Computed values

formula; symmetry; system; method; remark; result
zincblende SZn; F4̄3m; S on the Zn site (SZn), total magnetic moment 1 μB for q = +1 and 0 μB for q = 0; HSE06 hybrid DFT; "the carrier changes its orbital on the way; such barriers missed their lab check, and real ones can be far lower"; hole capture barrier from Marcus theory (initial charge state 0) 0.01 eV
monoclinic ZrO2; P21/c; interstitial N, net spin 0 μB at charge +5 and 1 μB at charge +4, in a metastable form at charge +5; DD-r²SCAN; "a lower electronic state was found; one charge is never the lowest (negative U); an unsure charge correction; other motions may carry the capture; such barriers missed their lab check, and real ones can be far lower"; Marcus-theory energy barrier to electron capture, initial charge +5 2.15 eV
α-Al2O3; R-3c; Ga on Al's site next to a vacancy of O, net spin 0 μB at charge 0 and 1 μB at charge -1; DD-r²SCAN; such barriers missed their lab check, and real ones can be far lower; Marcus-theory energy barrier to electron capture, initial charge 0 0.00 eV
4H-SiC; P63mc; S on C's site next to interstitial C, on the quasi-cubic site of C, net spin 1 μB at charge +3 and 0 μB at charge +2, in a metastable form at charge +2; DD-r²SCAN; "the pair isn't bound at some charges; other motions may carry the capture; such barriers missed their lab check, and real ones can be far lower"; Marcus-theory energy barrier to electron capture, initial charge +3 1.11 eV